Calculations on CoPtSi2 in P21 with DFT (PBEsol) yield a density of 10.36 g/cm3, a mean nearest-neighbour (NN) spacing of 2.352 angstrom, a unit-cell edge length a of 4.551 angstrom, a b-axis length of 4.639 angstrom, a c-axis lattice parameter of 4.712 angstrom and an angle β between the conventional lattice vectors a and c of 91.46 °. Calculations on Hg4S2SeTe in No. 156 with DFT (PBEsol) yield a density of 7.786 g/cm3, a unit-cell edge length a of 4.317 angstrom and an average nearest-neighbor distance at the 4-coordinate Hg site of 2.653 angstrom. With DFT (PBE), we obtain for cubic rubidium fluosilicate (uniaxially strained by -0.5% along [001]) a density of 3.232 g/cm3, a mean nearest-neighbour (NN) spacing of 2.022 angstrom, a shortest Rb–neighbor distance in the first coordination shell of 3.081 angstrom, a longest Rb–neighbour distance in the first coordination sphere of 3.089 angstrom and an average strain perpendicular to the loading direction of 0.156 %. Experiment gives unstrained Rb2SiF6 (Fm-3m) a density of 3.332 g/cm³ (293 K). With r²SCAN+rVV10, we obtain for B2NSb in P-6m2 a density of 4.184 g/cm3, a mean nearest-neighbour (NN) spacing of 1.922 angstrom, a unit-cell edge length a of 3.328 angstrom, a c-axis lattice parameter of 6.510 angstrom and an average nearest-neighbor distance at the 3-coordinate Sb site of 1.922 angstrom. With r2SCAN meta-GGA, we obtain for HfNbN2 in C2/m (C2/m order) a density of 11.12 g/cm3, a mean nearest-neighbour (NN) spacing of 2.214 angstrom, a unit-cell edge length a of 16.25 angstrom, a b-axis length of 3.123 angstrom, a c-axis lattice parameter of 5.608 angstrom and an angle β between the conventional lattice vectors a and c of 109.5 °. Calculations on Ca2ScTaO6 in No. 123 with DFT (PBEsol) yield a density of 5.212 g/cm3, a mean nearest-neighbour (NN) spacing of 2.102 angstrom, a unit-cell edge length a of 3.987 angstrom, a c-axis lattice parameter of 8.060 angstrom and an average nearest-neighbor distance at the 12-coordinate Ca site of 2.846 angstrom. With r²SCAN+rVV10, we obtain for ScBN2 in No. 156 a density of 3.338 g/cm3, a mean nearest-neighbour (NN) spacing of 1.774 angstrom, a unit-cell edge length a of 2.827 angstrom, a c-axis lattice parameter of 6.021 angstrom and an average nearest-neighbor distance at the 3-coordinate Sc site of 1.910 angstrom. With DFT (PBE), we obtain for MgAl in Fd-3m a density of 2.188 g/cm3, a mean nearest-neighbour (NN) spacing of 3.019 angstrom and a unit-cell edge length a of 8.540 angstrom. Calculations on Sr2SnTiO6 in No. 123 with r2SCAN meta-GGA yield a density of 5.707 g/cm3, a mean nearest-neighbour (NN) spacing of 2.131 angstrom, a unit-cell edge length a of 3.999 angstrom, a c-axis lattice parameter of 7.966 angstrom and an average nearest-neighbor distance at the 6-coordinate Sn site of 2.019 angstrom. With PBE+D3(BJ), we obtain for ordered Al0.25In0.75N in No. 25 a density of 4.955 g/cm3, a mean nearest-neighbour (NN) spacing of 1.960 angstrom, a unit-cell edge length a of 3.401 angstrom, a b-axis length of 6.872 angstrom, a c-axis lattice parameter of 6.130 angstrom and an average nearest-neighbor distance at the 3-coordinate In site of 2.044 angstrom. With DFT (PBEsol), we obtain for R8 germanium in No. 148 a density of 5.858 g/cm3, a mean nearest-neighbour (NN) spacing of 2.485 angstrom, a unit-cell edge length a of 9.864 angstrom, a c-axis lattice parameter of 5.864 angstrom and a d_min(Ge–any atom) of 2.485 angstrom. When Ge (diamond cubic, Fd-3m) is measured, the density is 5.36 g/cm³. Calculations on KZnAs in No. 216 with DFT (PBEsol) yield a density of 3.945 g/cm3, a mean nearest-neighbour (NN) spacing of 2.905 angstrom, a unit-cell edge length a of 6.710 angstrom and an average nearest-neighbor distance at the 4-coordinate K site of 2.905 angstrom.